| crystal | symmetry | functional | remark | magnetic moment [μB/atom] | experiment |
|---|---|---|---|---|---|
| YPrCl6 | P-6 | r2SCAN | 4f moments left out | 0.00 | - |
| SnLi | P2/m | r2SCAN+rVV10 | - | 0.00 | - |
| NaInSi2As4 | I-4 | r2SCAN+rVV10 | - | 0.00 | - |
| CaLaO(BO3) | P-6m2 | r2SCAN | - | 0.00 | - |
| Rb3Bi | P63/mmc | HSE06 | - | 0.00 | - |
| PrN2 | C2/c | r2SCAN | 4f moments left out | 0.00 | - |
| RbBa(CO3)F | Imm2 | r2SCAN | - | 0.00 | - |
| GaNaO2 | I-42d | HSE06 | - | 0.00 | - |
| AlPd2Ca2 | C2/c | r2SCAN | - | 0.00 | - |
| GaZn2Te3I | Cm | r2SCAN | - | 0.00 | - |
| GaMg3 | P6_3/mmc | r2SCAN | - | 0.00 | - |
| PdAu2O4 | I41/a | r2SCAN | - | 0.00 | - |
| RuZrGe | P-62m | r2SCAN | - | 0.00 | - |
| Sn2AgY | P4/mmm | r2SCAN | - | 0.00 | - |
| ZrNiPt2 | P4/mmm | r2SCAN | - | 0.00 | - |
| Pd3KSi2 | Imma | r2SCAN | - | 0.00 | - |
| Li5VO2F4 | P31m | r2SCAN+U | - | 0.00 | - |
| HfC2N4 | C2/c | r2SCAN | - | 0.00 | - |
| In2CsAs2 | I4/mmm | PBE | - | 0.00 | - |
| Na2Sb4O7 | C2/c | r2SCAN | - | 0.00 | - |
| MoP2 | Cmc2_1 | r2SCAN+rVV10 | - | 0.00 | - |
| ThGeSiN4 | I-4 | r2SCAN | - | 0.00 | - |
| Hf2CaN3 | P6_3/mmc | PBEsol | - | 0.00 | - |
| PtNi2Si | I4/mcm | PBE | - | 0.00 | - |
| BiPb2In | P4/mmm | r2SCAN+rVV10 | - | 0.00 | - |
| IrLi2N | P4/mmm | r2SCAN | - | 0.00 | - |
| AuSrGe | P6_3/mmc | r2SCAN | - | 0.09 | - |
| BiIn2AgBa | I4mm | r2SCAN | - | 0.00 | - |
| FeBiO3 | R3c | LDA | - | 0.00 | FeBiO3 (perovskite): saturation moment per atom = 0.01 μB (in a saturating field, 5 K, weak ferromagnetism of canted antiferromagnet, epitaxial film, SQUID magnetometry) |
| PbI2 | C2/m | r2SCAN+rVV10 | - | 0.00 | - |
| Au2Zr | I4/mmm | PBEsol | - | 0.00 | - |
| ZrLiSiAs | P4/nmm | r2SCAN | - | 0.00 | - |